DFT results

Mn₂SnS₄ (I4̄2m, #121) by DFT-PBEsol => net moment 0.0 μB/atom
Y₂Al₃Si₂ (C2/m, #12) by DFT-PBE => net moment 0.0 μB/atom
Sc₇Cl₁₂ (R3, #146) by DFT-r2SCAN => net moment 0.0 μB/atom
TmPtSn (P6̄2m, #189) by DFT-r2SCAN (remark: 4f moments left out) => net moment 0.0 μB/atom
BiAuTe (C2/c) by r2SCAN+rVV10 => net moment 0.0 μB/atom
Ta₃As₂Te₂ (R3m, #160) by DFT-r2SCAN => net moment 0.0 μB/atom
TiP₂Se₃S₃ (P1, #1) by DFT-r2SCAN => net moment 0.0 μB/atom
BiPoF (P3m1, #156) by r2SCAN+rVV10 => net moment 0.0 μB/atom
caesium hexafluoroantimonate (CsSbF₆) (R3̄, #148) by DFT-r2SCAN => net moment 0.0 μB/atom
TeBr2 (P21/c) by r2SCAN+rVV10 => net moment 0.0 μB/atom
HfSnS₃ (Pnma, #62) by DFT-PBE => net moment 0.0 μB/atom
CoOsF₆ (P1̄, #2) by r2SCAN+U => net moment 0.0 μB/atom